Simulation summary

Formula & Space group & Method & Heat of formation [eV per atom] \\
\hline
FeCr$_9$B$_6$ & I4/m & DFT (PBE) & -0.4 \\